Simulation summary

Ga<sub>2</sub>Cu<sub>2</sub>PtCoZr<sub>2</sub> [P-4m2, tetragonal]
functional: r2SCAN
density of states N(E) averaged over approximately E<sub>F</sub> ± 0.2 eV: 0.600 states/eV per atom

vanadium nitride V<sub>4</sub>N [Pm-3m, cubic]
functional: r2SCAN
density of states N(E) averaged over approximately E<sub>F</sub> ± 0.2 eV: 1.151 states/eV per atom

Hf-Zr-Zn compound HfZr<sub>4</sub>Zn<sub>5</sub> [P4/mmm, tetragonal], ε_[100] = +0.8%, uniaxial
functional: vdW-DF
density of states N(E) averaged over approximately E<sub>F</sub> ± 0.2 eV: 0.302 states/eV per atom

monteponite (cadmium monoxide), +2% (110) biaxial strain, out-of-plane dimension fixed
functional: LDA
density of states N(E) averaged over approximately E<sub>F</sub> ± 0.2 eV: 0.254 states/eV per atom
average electron speed at the Fermi level: 2.259 10⁵ m/s

Ta-Ag compound TaAg [P4/mmm, tetragonal]
functional: HSE06
density of states N(E) averaged over approximately E<sub>F</sub> ± 0.2 eV: 0.637 states/eV per atom
average electron speed at the Fermi level: 6.892 10⁵ m/s
G<sub>VRH</sub>: 52.29 GPa
E<sub>Hill</sub>: 141.8 GPa
elastic stiffness constant C<sub>11</sub>: 268.1 GPa
elastic stiffness constant C<sub>12</sub>: 106.2 GPa

Fe-Pb compound Fe<sub>7</sub>Pb [I4/mmm, tetragonal]
functional: r2SCAN
density of states N(E) averaged over approximately E<sub>F</sub> ± 0.2 eV: 0.563 states/eV per atom
spin polarization near the Fermi level: -41.06 %
highest spin magnetic moment among all atomic sites: 2.811 μ_B
orbital contribution to the magnetic moment of the most magnetic element: 0.061 μ_B

lanthanum nickel silicide LaNiSi [I4<sub>1</sub>md, tetragonal]
functional: r2SCAN
density of states N(E) averaged over approximately E<sub>F</sub> ± 0.2 eV: 0.737 states/eV per atom

Hf-V-Cu compound Hf<sub>2</sub>V<sub>3</sub>Cu [R-3m, rhombohedral]
functional: LDA
density of states N(E) averaged over approximately E<sub>F</sub> ± 0.2 eV: 1.119 states/eV per atom

hafnium zirconium nickel silicide HfZrNi<sub>2</sub>Si<sub>4</sub> [P4mm, tetragonal], under 2 GPa
functional: r2SCAN+SOC
density of states N(E) averaged over approximately E<sub>F</sub> ± 0.2 eV: 0.568 states/eV per atom

vanadium boride V<sub>2</sub>B [I4/mcm, tetragonal], under 10 GPa
functional: LDA
density of states N(E) averaged over approximately E<sub>F</sub> ± 0.2 eV: 0.586 states/eV per atom

cubic Laves phase Rh<sub>2</sub>Eu, -2.4% isotropic strain within the (001) plane
functional: r2SCAN
density of states N(E) averaged over approximately E<sub>F</sub> ± 0.2 eV: 2.182 states/eV per atom
spin polarization near the Fermi level: 77.53 %
highest spin magnetic moment among all atomic sites: 6.422 μ_B
strain energy per atom: 11.92 meV atom⁻¹
average in-plane stress (σ<sub>xx</sub> + σ<sub>yy</sub>)/2 (tensile > 0): -4.429 GPa

BaMg5Au2 [Immm]
functional: vdW-DF-C09
density of states N(E) averaged over approximately E<sub>F</sub> ± 0.2 eV: 0.572 states/eV per atom

Nb2MnFeIr2Al2 [P-4m2], +1.5% biaxial strain in the (001) plane, other dimensions held
functional: PBEsol
density of states N(E) averaged over approximately E<sub>F</sub> ± 0.2 eV: 0.278 states/eV per atom
spin polarization near the Fermi level: 67.30 %
highest spin magnetic moment among all atomic sites: 1.323 μ_B
strain energy per atom: 9.207 meV atom⁻¹
average in-plane stress (σ<sub>xx</sub> + σ<sub>yy</sub>)/2 (tensile > 0): 7.294 GPa

Co-Pt-Ni compound Co<sub>2</sub>Pt<sub>2</sub>Ni<sub>3</sub> [Cm, monoclinic]
functional: r2SCAN
density of states N(E) averaged over approximately E<sub>F</sub> ± 0.2 eV: 0.868 states/eV per atom
spin polarization near the Fermi level: -67.91 %
highest spin magnetic moment among all atomic sites: 2.110 μ_B

titanium vanadium carbide TiV<sub>5</sub>C<sub>4</sub> [P4/m, tetragonal]
functional: PBEsol
density of states N(E) averaged over approximately E<sub>F</sub> ± 0.2 eV: 0.521 states/eV per atom
G<sub>VRH</sub>: 186.8 GPa
E<sub>Hill</sub>: 461.8 GPa
elastic stiffness constant C<sub>11</sub>: 561.4 GPa
elastic stiffness constant C<sub>12</sub>: 123.8 GPa
elastic stiffness constant C<sub>13</sub>: 181.7 GPa

Hf-Ga compound Hf<sub>3</sub>Ga<sub>5</sub> [Pmmm, orthorhombic]
functional: OFR2
density of states N(E) averaged over approximately E<sub>F</sub> ± 0.2 eV: 0.457 states/eV per atom

hafnium cobalt germanide Hf<sub>5</sub>Co<sub>4</sub>Ge [P4/mmm, tetragonal]
functional: HSE06
density of states N(E) averaged over approximately E<sub>F</sub> ± 0.2 eV: 0.294 states/eV per atom
spin polarization near the Fermi level: 13.81 %
highest spin magnetic moment among all atomic sites: 1.696 μ_B

cadmium tin selenide CdSn<sub>2</sub>Se<sub>3</sub> [I4/mmm, tetragonal]
functional: r2SCAN
density of states N(E) averaged over approximately E<sub>F</sub> ± 0.2 eV: 0.060 states/eV per atom

3R-NbS2 [R3m], +3% uniaxial strain along [11-20]
functional: rev-vdW-DF2
remark: doubtful: the average over energy may be far from the value at the Fermi level itself, and can even change the other way
density of states N(E) averaged over approximately E<sub>F</sub> ± 0.2 eV: 0.938 states/eV per atom

Nb<sub>2</sub>SiC [P6<sub>3</sub>/mmc, hexagonal], -1% isotropic strain within the (0001) plane
functional: OFR2
density of states N(E) averaged over approximately E<sub>F</sub> ± 0.2 eV: 0.349 states/eV per atom
strain energy per atom: 2.433 meV atom⁻¹
average in-plane stress (σ<sub>xx</sub> + σ<sub>yy</sub>)/2 (tensile > 0): -2.776 GPa

barium strontium ruthenium oxide Ba<sub>2</sub>SrRuO<sub>6</sub> [I4/m, tetragonal]
functional: mBEEF
density of states N(E) averaged over approximately E<sub>F</sub> ± 0.2 eV: 0.421 states/eV per atom
spin polarization near the Fermi level: 99.98 %
highest spin magnetic moment among all atomic sites: 1.382 μ_B

neptunium(IV) chloride [I4<sub>1</sub>/amd, tetragonal]
functional: PBEsol
remark: doubtful
density of states N(E) averaged over approximately E<sub>F</sub> ± 0.2 eV: 1.439 states/eV per atom
spin polarization near the Fermi level: 100 %

C15 Pt<sub>2</sub>Pu
functional: LDA
density of states N(E) averaged over approximately E<sub>F</sub> ± 0.2 eV: 2.614 states/eV per atom
spin polarization near the Fermi level: 87.52 %
G<sub>VRH</sub>: 91.65 GPa
E<sub>Hill</sub>: 239.0 GPa
elastic stiffness constant C<sub>11</sub>: 304.5 GPa
elastic stiffness constant C<sub>12</sub>: 152.3 GPa

iron cobalt silicide FeCo<sub>3</sub>Si<sub>2</sub> [C2/m, monoclinic], under 10 GPa
functional: PBEsol
density of states N(E) averaged over approximately E<sub>F</sub> ± 0.2 eV: 0.837 states/eV per atom
spin polarization near the Fermi level: -40.02 %
highest spin magnetic moment among all atomic sites: 2.259 μ_B

PrAg₂Ga₂ [I4/mmm]
functional: PBEsol
density of states N(E) averaged over approximately E<sub>F</sub> ± 0.2 eV: 2.244 states/eV per atom
spin polarization near the Fermi level: 70.11 %
highest spin magnetic moment among all atomic sites: 2.024 μ_B

V-Pd-Pt compound V<sub>2</sub>Pd<sub>3</sub>Pt<sub>3</sub> [Pmmm, orthorhombic]
functional: PBEsol
density of states N(E) averaged over approximately E<sub>F</sub> ± 0.2 eV: 0.849 states/eV per atom
highest spin magnetic moment among all atomic sites: 0.434 μ_B
spin polarization near the Fermi level: 31.39 %

Ta-Nb-Pt compound Ta<sub>3</sub>Nb<sub>3</sub>Pt<sub>2</sub> [Pmm2, orthorhombic]
functional: AM05
density of states N(E) averaged over approximately E<sub>F</sub> ± 0.2 eV: 1.186 states/eV per atom

vanadium boride VB<sub>3</sub> [R-3m, rhombohedral], ε_[1-100] = +1.6%, uniaxial
functional: r2SCAN
density of states N(E) averaged over approximately E<sub>F</sub> ± 0.2 eV: 0.158 states/eV per atom
strain energy per atom: 3.250 meV atom⁻¹
σ (uniaxial, tension positive): 8.516 GPa

NpSb2 [P4/nmm]
functional: r2SCAN
remark: not the ground state
density of states N(E) averaged over approximately E<sub>F</sub> ± 0.2 eV: 0.724 states/eV per atom
spin polarization near the Fermi level: 22.78 %
highest spin magnetic moment among all atomic sites: 3.470 μ_B
measured: NpSb2 (LaSb2 type, Cmce): ordered moment = 1.9 μB (for Np)

Ag-Cu-Sn compound Ag<sub>2</sub>CuSn [P4/mmm, tetragonal]
functional: PBEsol
density of states N(E) averaged over approximately E<sub>F</sub> ± 0.2 eV: 0.294 states/eV per atom
average electron speed at the Fermi level: 11.17 10⁵ m/s
G<sub>VRH</sub>: 29.13 GPa
E<sub>Hill</sub>: 80.24 GPa
elastic stiffness constant C<sub>11</sub>: 136.5 GPa
elastic stiffness constant C<sub>12</sub>: 105.2 GPa

manganese oxide Mn<sub>6</sub>O [P-31m, trigonal], [11-20] axis strained by -2.25%, remaining dimensions unchanged
functional: vdW-DF3-opt1
density of states N(E) averaged over approximately E<sub>F</sub> ± 0.2 eV: 1.108 states/eV per atom

A15 Nb<sub>3</sub>Si [Pm-3n, cubic], -2.25% isotropic strain within the (001) plane
functional: r2SCAN+rVV10
density of states N(E) averaged over approximately E<sub>F</sub> ± 0.2 eV: 0.979 states/eV per atom
average in-plane stress (σ<sub>xx</sub> + σ<sub>yy</sub>)/2 (tensile > 0): -8.247 GPa